| Compound | Symmetry | Method | Result |
|---|---|---|---|
| ordered Ti2In0.5Al0.5N | P-6m2 | DFT (r2SCAN) | number of 3d electrons per titanium atom in filled states 2.7; Ti 3d-band center vs. EF (occupied states) -2.51 eV; number of 5s electrons per indium atom in filled states 1.1; In 5s-band center vs. EF (occupied states) -6.05 eV; number of 5p electrons per indium atom in filled states 2.3; In 5p-band center vs. EF (occupied states) -3.43 eV |
| MnH3C7O3 | P-1 | r2SCAN+rVV10 | number of 3d electrons per manganese atom in filled states 5.9; manganese 3d band centre (filled states only, valence band top at zero) -1.51 eV; number of 1s electrons per hydrogen atom in filled states 0.6; hydrogen 1s band centre (filled states only, valence band top at zero) -6.42 eV; number of 2p electrons per carbon atom in filled states 2.5; carbon 2p band centre (filled states only, valence band top at zero) -5.17 eV |
| Hf2Rh2Sn | P4/mbm | DFT (r2SCAN) | number of 5p electrons per tin atom in filled states 2.8; Sn 5p-band center vs. EF (occupied states) -3.43 eV |
| Pd4Pt3Ga | C2/m | DFT (r2SCAN) | number of 4p electrons per gallium atom in filled states 2.1; Ga 4p-band center vs. EF (occupied states) -4.94 eV |
| LiAcNbN3 | C2/c | DFT (r2SCAN) | number of 6d electrons per actinium atom in filled states 1.3; actinium 6d band centre (filled states only, valence band top at zero) -2.55 eV; number of 5f electrons per actinium atom in filled states 0.4; actinium 5f band centre (filled states only, valence band top at zero) -1.97 eV; number of 4d electrons per niobium atom in filled states 2.9; niobium 4d band centre (filled states only, valence band top at zero) -3.39 eV |
| ordered In0.5Ga2.5As2 | R3m | r2SCAN+rVV10 | number of 4p electrons per gallium atom in filled states 1.9; number of 4s electrons per arsenic atom in filled states 1.4; As 4s-band center vs. EF (occupied states) -11.20 eV; number of 4p electrons per arsenic atom in filled states 3.6; As 4p-band center vs. EF (occupied states) -3.29 eV |
| La3PdCu3 | Imm2 | DFT (r2SCAN) | number of 3d electrons per copper atom in filled states 9.7; Cu 3d-band center vs. EF (occupied states) -3.11 eV |
| HfPtSi | Pnma | DFT (r2SCAN) | number of 5d electrons per hafnium atom in filled states 3.2; Hf 5d-band center vs. EF (occupied states) -3.01 eV; number of 5d electrons per platinum atom in filled states 8.9; Pt 5d-band center vs. EF (occupied states) -4.67 eV; number of 3p electrons per silicon atom in filled states 3.0; Si 3p-band center vs. EF (occupied states) -4.34 eV |
| (ClO2)SbF6 | P2/c | r2SCAN+rVV10 | number of 5s electrons per antimony atom in filled states 0.6; antimony 5s band centre (filled states only, valence band top at zero) -6.48 eV; number of 5p electrons per antimony atom in filled states 0.8; antimony 5p band centre (filled states only, valence band top at zero) -3.32 eV; number of 3p electrons per chlorine atom in filled states 2.7; chlorine 3p band centre (filled states only, valence band top at zero) -6.49 eV |
| (H3O)2C2O2N8 | C2/m | r2SCAN+rVV10 | number of 2p electrons per carbon atom in filled states 2.1; carbon 2p band centre (filled states only, valence band top at zero) -5.81 eV; number of 1s electrons per hydrogen atom in filled states 0.4; hydrogen 1s band centre (filled states only, valence band top at zero) -8.93 eV; number of 2p electrons per oxygen atom in filled states 4.8; oxygen 2p band centre (filled states only, valence band top at zero) -4.75 eV |
| MnAu3 | I4/mmm | DFT (r2SCAN) | number of 3d electrons per manganese atom in filled states 5.4; Mn 3d-band center vs. EF (occupied states) -3.62 eV; number of 5d electrons per gold atom in filled states 9.7; Au 5d-band center vs. EF (occupied states) -4.75 eV |
| Li2As | P-62c | DFT (r2SCAN) | number of 4s electrons per arsenic atom in filled states 1.7; As 4s-band center vs. EF (occupied states) -10.38 eV; number of 4p electrons per arsenic atom in filled states 4.4; As 4p-band center vs. EF (occupied states) -2.37 eV |